r2SCAN+U shifted to the HSE06 gap run on RbUV2O8 (P-3m1) finished: ordinary refractive index at 589 nm = 1.91, refractive index at 589 nm for light polarized along c = 1.97
r2SCAN shifted to the HSE06 gap run on LaCuZr2N4 (Cmcm) finished: index of refraction along a at a wavelength of 589 nm = 3.32, refractive index nb at 589 nm = 3.03, refractive index at 589 nm for light polarized along c = 3.19
r2SCAN shifted to the HSE06 gap run on Cs2TlBiO4 (No. 82) finished: ordinary refractive index at 589 nm = 3.13, refractive index at 589 nm for light polarized along c = 2.90
r2SCAN shifted to the HSE06 gap run on Ag2Zr(BO3)2 (No. 12) finished: refractive index at 24° from [001] at a wavelength of 589 nm = 1.90, refractive index nb at 589 nm = 1.98, 589 nm refractive index along an indicatrix axis inclined at 11° to a = 2.02
r2SCAN+rVV10 shifted to the HSE06 gap run on BaLaAsO (No. 26) finished: index of refraction along a at a wavelength of 589 nm = 3.12, refractive index nb at 589 nm = 2.95, refractive index at 589 nm for light polarized along c = 3.59
r2SCAN shifted to the HSE06 gap run on FrNa2Be6(BO3)5 (No. 5) finished: 589 nm refractive index along an indicatrix axis inclined at 25° to a = 1.55, refractive index nb at 589 nm = 1.56, refractive index at 38° from [001] at a wavelength of 589 nm = 1.59
r2SCAN+rVV10 shifted to the HSE06 gap run on C13H11ClO4 (No. 2) finished: 589 nm refractive index along an indicatrix axis inclined at 29° to a = 1.61, refractive index at 589 nm for light polarized at 38° to b = 1.85, refractive index at 46° from [001] at a wavelength of 589 nm = 2.13
r2SCAN shifted to the HSE06 gap run on GaAlAsP (R3m) finished: ordinary refractive index at 589 nm = 3.22, refractive index at 589 nm for light polarized along c = 3.24
r2SCAN shifted to the HSE06 gap run on Ba2SrWO6 (No. 12) finished: refractive index nb at 589 nm = 2.07, 589 nm refractive index along an indicatrix axis inclined at 14° to a = 2.08, refractive index at 21° from [001] at a wavelength of 589 nm = 2.09
r2SCAN shifted to the HSE06 gap run on TlMnVS3 (No. 63) finished: index of refraction along a at a wavelength of 589 nm = 2.87, refractive index nb at 589 nm = 2.82, refractive index at 589 nm for light polarized along c = 2.64
r2SCAN shifted to the HSE06 gap+SOC run on BiAlO3 (No. 62) finished: index of refraction along a at a wavelength of 589 nm = 2.63, refractive index nb at 589 nm = 2.68, refractive index at 589 nm for light polarized along c = 2.67
r2SCAN+rVV10 shifted to the HSE06 gap run on SrGeS3 (No. 12) finished: refractive index at 25° from [001] at a wavelength of 589 nm = 2.27, refractive index nb at 589 nm = 2.43, 589 nm refractive index along an indicatrix axis inclined at 27° to a = 2.48
r2SCAN+rVV10 shifted to the HSE06 gap run on Rb4Zr6CCl18 (No. 12) finished: refractive index at 29° from [001] at a wavelength of 589 nm = 1.81, 589 nm refractive index along an indicatrix axis inclined at 55° to a = 2.14, refractive index nb at 589 nm = 2.15
r2SCAN+U shifted to the HSE06 gap run on CsTiVF6 (Imma) finished: index of refraction along a at a wavelength of 589 nm = 1.77, refractive index nb at 589 nm = 1.69, refractive index at 589 nm for light polarized along c = 1.94
r2SCAN+rVV10 shifted to the HSE06 gap run on Na3CuSnSe4 (P21/c) finished: n(589 nm) nearly ⊥ ab = 2.56, refractive index nb at 589 nm = 2.88, 589 nm refractive index along an indicatrix axis inclined at 9° to a = 2.94
r2SCAN shifted to the HSE06 gap run on AgMoAsO6 (P-31c) finished: ordinary refractive index at 589 nm = 2.78, refractive index at 589 nm for light polarized along c = 2.66
r2SCAN shifted to the HSE06 gap run on Na2TeO3 (No. 14) finished: refractive index at 40° from [001] at a wavelength of 589 nm = 1.81, 589 nm refractive index along an indicatrix axis inclined at 38° to a = 1.95, refractive index nb at 589 nm = 1.96
r2SCAN+rVV10 shifted to the HSE06 gap run on HfSnSe3 (No. 11) finished: refractive index at 6° from [001] at a wavelength of 589 nm = 3.15, refractive index nb at 589 nm = 4.26, refractive index at 589 nm nearly normal to the bc plane = 5.08
r2SCAN shifted to the HSE06 gap run on Na5HfAs3 (P21/c) finished: refractive index at 21° from [001] at a wavelength of 589 nm = 2.99, 589 nm refractive index along an indicatrix axis inclined at 52° to a = 3.10, refractive index nb at 589 nm = 3.65
r2SCAN+rVV10 shifted to the HSE06 gap run on C5H8N2O2 (No. 62) finished: index of refraction along a at a wavelength of 589 nm = 1.84, refractive index nb at 589 nm = 1.50, refractive index at 589 nm for light polarized along c = 1.91
r2SCAN shifted to the HSE06 gap run on BiAmV2O8 (I-4m2) finished: ordinary refractive index at 589 nm = 2.06, refractive index at 589 nm for light polarized along c = 2.25
r2SCAN shifted to the HSE06 gap+SOC run on Cs2KInBi2 (Ibam) finished: index of refraction along a at a wavelength of 589 nm = 2.81, refractive index nb at 589 nm = 2.99, refractive index at 589 nm for light polarized along c = 3.13
r2SCAN+rVV10 shifted to the HSE06 gap run on Ce2SnBr8 (No. 12) finished: refractive index at 38° from [001] at a wavelength of 589 nm = 1.93, refractive index at 589 nm for light polarized at 4° to b = 2.06, 589 nm refractive index along an indicatrix axis inclined at 40° to a = 2.09
r2SCAN+U+rVV10 shifted to the HSE06 gap run on NH4CrF4 (No. 135) finished: ordinary refractive index at 589 nm = 1.52, refractive index at 589 nm for light polarized along c = 1.54